DFT results

formula & case & functional & remark & passivation reaction energy (negative if exothermic) exchanging atoms with trigonal Se and N2 molecules (Fermi level at mid-gap of Al0.25Ga0.75N) [eV] \\
\hline
N dangling bond (two Si back-bonds) with Se at the N site, near the polar-face Si$_{3}$N$_{4}$/Al$_{0.25}$Ga$_{0.75}$N interface & 3.3 Å into amorphous Si$_{3}$N$_{4}$ from interface 1 (metal-polar Al$_{0.25}$Ga$_{0.75}$N(0001)/Si$_{3}$N$_{4}$) & hybrid DFT (HSE06) & one site in one model; the defect moves or rebonds away from this site; not checked against measurements & 0.71 \\